| formula | symmetry | system | functional | remark | ΔEf [eV] |
|---|---|---|---|---|---|
| Ru₃NiAl₄ | I4/mmm | neutral Ru-on-Ni antisite defect, 32-atom supercell, referenced to the pure elements | DFT-PBEsol | - | 0.36 |
| SrLa₂P | Cm | neutral Sr monovacancy, 36-atom supercell, referenced to the pure elements | DFT-r2SCAN | - | 1.07 |
| Ti3CrAl2C2 | P3m1 | neutral Al vacancy (next to 6 Al, 3 Cr and 3 Ti), 32-atom cell, from the pure elements | DFT-r2SCAN | doubtful: it includes the strain energy of another functional's geometry | 2.36 |
| PtNi₃Al₄ | I4/mmm | neutral Al monovacancy (next to 6 Al, 6 Ni and 2 Pt), 32-atom supercell, referenced to the pure elements | DFT-HSE06 | doubtful: it includes the strain energy of another functional's geometry | 2.52 |
| Cs2OsCl4Br2 | I4/mmm | neutral Os vacancy, 36-atom cell, from the pure elements | mBEEF | doubtful: it includes the strain energy of another functional's geometry | 4.11 |
| TiSnTaS6 | Cm | neutral S vacancy (next to 2 Sn and 1 Ti), 27-atom cell, from the pure elements | optB88-vdW | doubtful: it includes the strain energy of another functional's geometry | 1.14 |
| RhZn₇ | Fm3̄m | neutral Zn monovacancy (next to 12 Zn), Rh-rich case, periodic cell with 32 atoms | DFT-PBEsol | - | -0.07 |
| PdCuTe4 | P2/m | neutral Pd vacancy, 24-atom cell, from the pure elements | optB88-vdW | doubtful: it includes the strain energy of another functional's geometry | 1.51 |
| MgZrGe₂O₇ | C2 | neutral H interstitial defect, 33-atom supercell, referenced to the pure elements | DFT-r2SCAN | - | 2.47 |
| MgGeP₂ | P4̄m2 | neutral Mg monovacancy, 32-atom supercell, referenced to the pure elements | DFT-r2SCAN | - | 3.48 |
| BaAgAl₃ | I4mm | neutral Ba monovacancy, 25-atom supercell, referenced to the pure elements | r2SCAN+SOC | - | 3.42 |
| YCu3Al2 | P6/mmm | neutral Y interstitial, 54-atom cell, from the pure elements | rMS-RPBEl | doubtful: it includes the strain energy of another functional's geometry | 1.78 |
| Hf₃Rh₃Ni₂B | P6̄2m | neutral B-on-Ni antisite defect, 27-atom supercell, referenced to the pure elements | PET-OMat-S (machine-learned potential) | - | 0.59 |
| SrNi₂TeO₆ | R3 | neutral Cu interstitial defect, 40-atom supercell, referenced to the pure elements | DFT-r2SCAN | - | 2.36 |
| paraelectric SbSI | - | neutral Cu interstitial defect, 24-atom supercell, referenced to the pure elements | r2SCAN+rVV10 | - | 1.27 |
| Sc₂In₃Ga₃N₈ | Cm | neutral N monovacancy (site 8 of 8), 32-atom supercell, referenced to the pure elements | MACE-MPA-0 (machine-learned potential) | - | 2.32 |
| GaBP₂ | P4̄m2 | neutral Kr interstitial defect, 32-atom supercell, referenced to the pure elements | DFT (LDA) | doubtful: it includes the strain energy of another functional's geometry | 5.97 |
| Ti₇Al₆ | R3̄m | neutral Ti-on-Al antisite defect, Al-rich case, periodic cell with 52 atoms | BEEF-vdW | doubtful: it includes the strain energy of another functional's geometry | 1.86 |
| Mn₂CoSi | I4/mmm | neutral Co-on-Si antisite defect, 32-atom supercell, referenced to the pure elements | DFT-r2SCAN | doubtful: the cell may not be fully relaxed | 1.32 |
| TiPdPb | F4̄3m | neutral Pb monovacancy, 24-atom supercell, referenced to the pure elements | LAK | doubtful: it includes the strain energy of another functional's geometry | 2.87 |
| TiSi | Cmcm | neutral Si monovacancy, Ti-rich case, periodic cell with 24 atoms | BEEF-vdW | doubtful: it includes the strain energy of another functional's geometry | 1.17 |
| Ga₄Al₄PAs₇ | R3 | neutral Ga monovacancy (site 1 of 2), 32-atom supercell, referenced to the pure elements | SG4 | doubtful: it includes the strain energy of another functional's geometry | 2.83 |
| ScBiO₃ | R3̄ | neutral Sc monovacancy, 30-atom supercell, referenced to the pure elements | DFT-HSE06 | doubtful: it includes the strain energy of another functional's geometry | 10.37 |
| Si₄GeSn₃ | Cmm2 | neutral Sn monovacancy (next to 2 Si and 2 Sn), 32-atom supercell, referenced to the pure elements | r2SCAN+SOC | - | 2.15 |
| Ga₇AlP₇As | Cm | neutral P-on-Ga antisite defect (site 3 of 7), 32-atom supercell, referenced to the pure elements | DFT (LDA) | doubtful: it includes the strain energy of another functional's geometry | 2.45 |
| YAg6Al4 | P-6m2 | neutral Ag interstitial, 33-atom cell, from the pure elements | DFT-HSE06 | doubtful: it includes the strain energy of another functional's geometry | 1.79 |
| InGa₅Al₂N₈ | C222 | neutral Ga monovacancy (site 2 of 3), 32-atom supercell, referenced to the pure elements | DFT-HSE06 | - | 7.62 |
| Ca₂PdCu₄Ge₃ | P4̄m2 | neutral Ge monovacancy (5-fold site), 30-atom supercell, referenced to the pure elements | DFT-PBEsol | - | 1.20 |
| W₂SSeTe₂ | P3m1 | neutral Se monovacancy, 24-atom supercell, referenced to the pure elements | rev-vdW-DF2 | - | 3.56 |
| Fe₄Ni₃ | P1̄ | neutral Ni monovacancy (site 2 of 3), Fe-rich case, periodic cell with 28 atoms | PET-OMat-S (machine-learned potential) | - | 1.86 |
| V₃WMn₄ | Pmmm | neutral Mn-on-vanadium antisite defect (14-fold site), 32-atom supercell, referenced to the pure elements | DFT-r2SCAN | doubtful | 0.48 |
| Cd3Hg3S5Se | P1 | neutral Cd vacancy (site 2 of 3), 36-atom cell, from the pure elements | r2SCAN+D3(BJ)-ATM | - | 3.72 |